gas-phase reaction HfF4 + HBr → HfBrF3 + HF / r²SCAN-D4//ωB97X-D3(BJ) (remark: the same calculation in ωB97M-V missed its lab check on transition metals' reaction enthalpies) / reaction enthalpy ΔHr (298 K) 26.5 kJ/mol
TiF4* → TiF3* + F* on the Al-terminated Al3Ti(110) surface with 7.1 CH3/nm² preadsorbed, surface cell area 1.4 nm² / r²SCAN+rVV10//rev-vdW-DF2 (remark: the same calculation in rev-vdW-DF2 missed its lab check on clean surfaces' barriers; the surface itself rearranges; the layer rearranges into a lower form than its reference; an adsorbed state may be short-lived; the layer has a lower arrangement that the search missed; counts from the reactant's rearranged layer; the top may be too high, as its layer is in a higher form than the reactant's; the search may have missed a lower arrangement of the layer; the layer is metastable) / transition-state energy relative to the adsorbed reactant 0.99 eV
the reaction CHNH2* → NH2* + CH* on Sc/Si-terminated ScSi(010) (axes c < a < b) / harmonic transition-state theory on RPBE//rev-vdW-DF2 / log10 k_fwd (s⁻¹) at 200 °C 8.3 / log10 k_fwd (s⁻¹) at 300 °C 9.2 / log10 k_fwd (s⁻¹) at 400 °C 9.9 / base-10 logarithm of the per-site reverse rate constant in s⁻¹ at 300 °C and unit coverages -4.8
indium zinc oxide (amorphous, 5 In per 1 Zn), O atom (bonded to 3 In and 1 Zn; 1.63 Å from the defect) at an O vacancy holding two H (charge 0; as two H on metals; the missing O was bonded to 3 In; nearest metals In at 1.8 Å, In at 2.3 Å, In at 2.4 Å, In at 3.1 Å and In at 3.3 Å) / LAK on r²SCAN geometries (remark: such values missed their lab check; a learned potential made the glass) / oxygen-17 quadrupolar coupling C_Q -2.23 MHz